r2SCAN+rVV10 predicts that an N atom (bonded to 2 C and Zr, and to W of the surface; one of 3 alike) of intact adsorbed Zr(NMe2)4 on bare W(110) (coverage 0.88 per nm²) (remark: at best metastable, as a reacted form is lower) has an internuclear distance of the nitrogen-carbon bond of 1.47 Å, an internuclear distance of the nitrogen-zirconium bond of 2.18 Å, a distance from adsorbate N to the bonded surface W atom of 2.30 Å and a z coordinate relative to the highest non-hydrogen atom of the slab without adsorbate of 2.4 Å. r2SCAN+rVV10 predicts that an N atom (bonded to 2 C and Si) of intact adsorbed SiH2(NMe2)2 on hydroxylated monoclinic HfO2(-111) surface (2.3 terminal OH/nm², 2.3 bridging OH/nm²) (coverage = 0.76/nm2) (remark: a bond of the surface opens) has an internuclear distance of the nitrogen-carbon bond of 1.45 Å, an internuclear distance of the nitrogen-silicon bond of 1.71 Å and a z coordinate relative to the highest non-hydrogen atom of the slab without adsorbate of 1.7 Å.